DFT results

Sc4AgZnGa2 (space group R-3m), Ta substituting for Sc (8-fold site), 1 in 16 / r²SCAN / length of lattice vector a 4.738 Å / c 23.11 Å / mean dopant-site bond length (CN = 8) 2.874 Å / relative change in volume per atom -1.233 %
NbSe2 (space group P6_3/mmc), Lu substituting for Nb (site 2 of 2), 1 in every 12 substituted / r2SCAN+D3(BJ) / length of lattice vector a 3.512 Å / c 24.95 Å / mean dopant-site bond length (CN = 6) 2.744 Å / relative change in volume per atom 2.214 %
CaMnF5 (space group C2/c) / r²SCAN (remark: not the ground state) / length of lattice vector a 8.991 Å / unit-cell parameter b 6.403 Å / c 7.833 Å
In2Ga6As5Sb3 (space group P3m1), Ge substituting for Sb (next to 1 Ga and 3 In), 1 in every 9 substituted / r²SCAN / length of lattice vector a 4.162 Å / c 27.89 Å / mean dopant-site bond length (CN = 4) 2.530 Å / relative change in volume per atom -1.218 %
Ba2Sr2Ca3 (space group R-3m), La substituting for Ca (next to 3 Ba, 1 Ca and 4 Sr), 1 in every 12 substituted / r²SCAN / length of lattice vector a 6.655 Å / c 28.43 Å / mean dopant-site bond length (CN = 8) 4.005 Å / relative change in volume per atom -0.875 %
Mn4Co5Ni (space group P4/mmm) / r²SCAN / length of lattice vector a 2.849 Å / c 14.16 Å
Ba2Cd (space group I4/mmm), In substituting for Cd, 1 in every 9 substituted / r²SCAN / length of lattice vector a 4.290 Å / c 15.48 Å / mean dopant-site bond length (CN = 8) 3.624 Å / relative change in volume per atom 0.279 %
Ir3Si (space group I4/mcm) / r²SCAN / length of lattice vector a 5.254 Å / c 7.994 Å; vs experiment: a = 5.222, c = 7.954 Å (U3Si type)
CdHg4As2I4 (space group P2_1) / PBEsol / length of lattice vector a 7.972 Å / unit-cell parameter b 12.92 Å / c 8.084 Å
In4As3Sb (space group Pmm2) / r²SCAN / length of lattice vector a 4.398 Å / unit-cell parameter b 8.818 Å / c 6.213 Å
YCo2AlC (space group Cmcm), Hf substituting for Y, 1 in every 6 substituted / r²SCAN / length of lattice vector a 3.755 Å / unit-cell parameter b 10.52 Å / c 6.765 Å / mean dopant-site bond length (CN = 4) 2.491 Å / relative change in volume per atom -1.722 %
Pd5AgSi (space group P4/mmm) / r²SCAN / length of lattice vector a 3.958 Å / c 6.877 Å
SrPd2P4 (space group I4/mmm) / r²SCAN / length of lattice vector a 6.925 Å / c 5.661 Å / ρ 5.192 g/cm^3 / average nearest-neighbor distance ⟨d_NN⟩ 2.387 Å / smallest interatomic separation 2.177 Å
RuIr (space group I4_1/amd), Au substituting for Ir, 1 in every 16 substituted / r²SCAN / length of lattice vector a 3.826 Å / c 7.654 Å / mean dopant-site bond length (CN = 12) 2.746 Å / relative change in volume per atom 0.616 %
Sn2NiF6, Ga substituting for Ni in a sheet, 1 in 4 / r²SCAN / length of lattice vector a 5.925 Å / vertical height h between the lowest and highest atoms 1.923 Å / mean dopant-site bond length (CN = 6) 1.913 Å / relative variation of the area per atom 2.190 %
ZrPtSi (space group P31m), Sn substituting for Si (next to 3 Pt and 6 Zr), 1 in every 9 substituted / PBEsol / length of lattice vector a 6.613 Å / c 3.916 Å / mean dopant-site bond length (CN = 9) 2.794 Å / relative change in volume per atom 2.182 %
Fe4Al3Si (space group P4/mmm) / PBEsol / length of lattice vector a 2.807 Å / c 11.31 Å / ρ 6.195 g/cm^3 / average nearest-neighbor distance ⟨d_NN⟩ 2.421 Å / smallest interatomic separation 2.370 Å
Mg2LaCo9 (space group R-3m), Fe substituting for Co (6-fold site), with 3.7% iron / PBEsol / length of lattice vector a 4.857 Å / c 23.43 Å / mean dopant-site bond length (CN = 6) 2.378 Å / relative change in volume per atom 0.209 %
W3Ni2Al3 (space group P-62m) / r²SCAN / length of lattice vector a 6.934 Å / c 2.769 Å / ρ 10.80 g/cm^3 / average nearest-neighbor distance ⟨d_NN⟩ 2.594 Å / average distance from Ni to its 11 nearest neighbors 2.623 Å
Ag2CuSnS4 (space group I-4) / r²SCAN / length of lattice vector a 5.710 Å / c 10.89 Å
Mg2VO4 (space group Fd-3m), In substituting for Mg, 1 in every 8 substituted / PBEsol / length of lattice vector a 8.410 Å / mean dopant-site bond length (CN = 6) 2.154 Å / relative change in volume per atom 2.992 %
PtCu4 (space group I4/mmm) / r²SCAN / length of lattice vector a 2.788 Å / c 15.76 Å / ρ 12.18 g/cm^3 / average nearest-neighbor distance ⟨d_NN⟩ 2.496 Å / smallest interatomic separation 2.464 Å
Ca4In2O (space group I4_1/amd), Pb substituting for Ca (13-fold site), 1 in every 16 substituted / r²SCAN / length of lattice vector a 4.888 Å / c 28.27 Å / average nearest-neighbor distance at the doped site 3.060 Å / relative change in volume per atom 1.068 %
ScInN2 (space group Pmma), As substituting for N (next to 5 In and 1 Sc), 1 in every 16 substituted / r²SCAN / length of lattice vector a 6.570 Å / unit-cell parameter b 3.304 Å / c 9.320 Å / mean dopant-site bond length (CN = 6) 2.512 Å / relative change in volume per atom 5.297 %
BaTeSe2 (space group P4mm) / r²SCAN / length of lattice vector a 5.421 Å / c 4.338 Å
Zr3TiO8 (space group Cmmm), Bi substituting for Zr (site 1 of 2), 1 in every 6 substituted / r²SCAN / length of lattice vector a 6.823 Å / unit-cell parameter b 6.827 Å / c 6.440 Å / mean dopant-site bond length (CN = 6) 2.208 Å / relative change in volume per atom 2.229 %
Mg4NiZn (space group Fmmm) / PBEsol / length of lattice vector a 8.995 Å / unit-cell parameter b 9.012 Å / c 10.82 Å
YScZn6 (space group P4/mmm) / r²SCAN / length of lattice vector a 4.547 Å / c 6.450 Å
CdZn4S5 (space group Imm2) / HSE06 / length of lattice vector a 3.888 Å / unit-cell parameter b 19.53 Å / c 5.520 Å / ρ 4.233 g/cm^3 / average nearest-neighbor distance ⟨d_NN⟩ 2.367 Å / smallest interatomic separation 2.347 Å
BaH5O3Cl (space group P4/nmm), Lu substituting for Ba, 1 in 4 / r2SCAN+D3(BJ) / length of lattice vector a 4.495 Å / c 12.18 Å / mean dopant-site bond length (CN = 4) 2.255 Å / relative change in volume per atom 7.471 %
LaCoN3 (space group C2/m), Fe substituting for Co, with 8.33% iron / r²SCAN (remark: doubtful) / length of lattice vector a 10.72 Å / unit-cell parameter b 4.041 Å / c 7.452 Å / mean dopant-site bond length (CN = 3) 1.795 Å / relative change in volume per atom 0.136 %
Hf4ZrC2N3 (space group C2/m) / r²SCAN / length of lattice vector a 10.74 Å / unit-cell parameter b 3.243 Å / c 7.953 Å / ρ 11.98 g/cm^3 / average nearest-neighbor distance ⟨d_NN⟩ 2.262 Å / conventional-cell β 119.3 °